gaseous PtO(acac)2 (acac: acetylacetonate) was studied in ωB97M-V//ωB97X-D3(BJ), where its energy of the triplet relative to the singlet equals 7.4 kJ/mol.

gaseous Ru(NH2)Cl3 was studied in ωB97M-V//ωB97X-D3(BJ), where its energy of the triplet relative to the singlet equals 27.1 kJ/mol.

Within PW6B95-D3(BJ)//ωB97X-D3(BJ), gaseous Ru(CH3CH(CH3)O)Cl3 is found to have an energy of the triplet relative to the singlet of 25.3 kJ/mol.

gaseous Ru(CH3N(CH3)NH)Cl3 was studied in PBE0-D3(BJ)//ωB97X-D3(BJ) (remark: a ground state's spin is unsure), where its energy of the triplet relative to the singlet equals -3.5 kJ/mol.

gaseous NiH(GeH3)Cl2 was studied in PW6B95-D3(BJ)//ωB97X-D3(BJ) (remark: spin-contaminated; a species has a lower, rearranged form), where its energy of the triplet relative to the singlet equals 7.6 kJ/mol.

gaseous IrO(EtCp)(CO) was studied in r²SCAN-D4//ωB97X-D3(BJ) (remark: strong spin-orbit coupling is left out), where its energy of the triplet relative to the singlet equals 33.2 kJ/mol.

Within r²SCAN-D4//ωB97X-D3(BJ), gaseous Ru(NH2)2Cl2 is found to have an energy of the triplet relative to the singlet of 19.2 kJ/mol.